DFT results

TcRu (P6̄m2) was studied in r2SCAN, where its reflectance at 450 nm equals 70 %, its reflectance at 550 nm equals 66 %, its reflectance at 633 nm equals 66 % and its reflectance at 650 nm equals 65 %.